First-principles data

crystal  symmetry  case  theory  result  experiment
K<sub>2</sub>RbOBr  P4/mmm, no. 123  -  HSE  theoretical minimum direct energy gap 1.805 eV  -
Ti<sub>2</sub>Ni<sub>2</sub>GeSi  R3m, no. 160  -  HSE  theoretical minimum direct energy gap 1.520 eV  -
NaAgTiF6  P312  -  HSE  theoretical minimum direct energy gap 4.747 eV; G<sub>VRH</sub> 8.47 GPa; E<sub>VRH</sub> 22.92 GPa; elastic stiffness constant C<sub>11</sub> 49.50 GPa; elastic stiffness constant C<sub>12</sub> 30.58 GPa; elastic stiffness constant C<sub>13</sub> 13.12 GPa  -
CaZnBr<sub>2</sub>  R-3m, no. 166  -  r²SCAN  theoretical minimum direct energy gap 2.929 eV  -
InHCl  I4/mmm, no. 139  -  HSE  theoretical minimum direct energy gap 3.576 eV  -
stannite copper zinc germanium sulfide  -  -1.5% equibiaxial strain in (001)  HSE  theoretical minimum direct energy gap 1.774 eV; elastic strain energy 2.711 meV atom⁻¹; average in-plane stress (tensile positive) -1.559 GPa  unstrained Cu2ZnGeS4 (stannite, I-42m): band gap 2.25 eV (300 K, direct)
ZnHgS<sub>2</sub>  P3m1, no. 156  on the lattice of ZnHgSe2  r²SCAN  theoretical minimum direct energy gap 0.390 eV  -
Zn<sub>5</sub>S<sub>3</sub>SeTe  R3m, no. 160  +1.5% biaxial strain in the (10-10) plane  HSE  theoretical minimum direct energy gap 0.960 eV; elastic strain energy 3.693 meV atom⁻¹; average in-plane stress (tensile positive) 1.745 GPa  -
CaLa<sub>2</sub>TiO<sub>6</sub>  R3, no. 146  on the lattice of CaLa2HfO6  revPBE0+SOC  theoretical minimum direct energy gap 5.938 eV  -
BaZnOSe  P3m1, no. 156  -  HSE  theoretical minimum direct energy gap 2.967 eV; direction-averaged hole mass m<sub>h</sub> (harmonic mean) 0.392 m_e  -
TiAs<sub>2</sub>S<sub>6</sub>  R3, no. 146  -  r²SCAN  theoretical minimum direct energy gap 1.640 eV  -
wurtzite CdS  P6<sub>3</sub>mc, no. 186  +1% uniaxial strain along [1-100]  HSE  theoretical minimum direct energy gap 1.963 eV  unstrained CdS (greenockite, P63mc): band gap 2.4 eV
La<sub>2</sub>HfZrO<sub>7</sub>  Cm, no. 8  at 10 GPa  HSE  theoretical minimum direct energy gap 4.701 eV  -
Pb<sub>2</sub>Ag<sub>2</sub>SeTeF<sub>2</sub>  P4mm, no. 99  -  HSE  theoretical minimum direct energy gap 2.062 eV  -
GaY2ScN4  Cm  -  GGA-PBEsol  theoretical minimum direct energy gap 1.248 eV  -
Rb<sub>2</sub>H<sub>2</sub>S  C2/c, no. 15  -  GW (G₀W₀@r2SCAN)  theoretical minimum direct energy gap 5.614 eV  -